Compound & System & Method & Remark & Reactant adsorption energy (negative if bound) [eV] & Reaction energy from separated reactants to separated products [eV] & E_rxn at the preferred site among those considered (non-interacting reactants to non-interacting products) [eV] & Energy of the adsorbed products relative to the separated reactants, prior to desorption [eV] & ΔE for desorption of the volatile product [eV] \\
\hline
α-cristobalite SiO2(101) surface with 4.9 single silanol groups/nm² & reaction O-SiHCl2* + H2 → O-SiH2Cl* + HCl (co-reactant's ligand exchange; following O-H* + SiHCl3 → O-SiHCl2* + HCl; the grafted Si is bonded to one O of the surface), cell area 1.63 nm² & HSE06-D3(BJ)//r2SCAN+rVV10 & not checked against measurements & -0.08 & 0.98 & 0.90 & 0.77 & 0.21 \\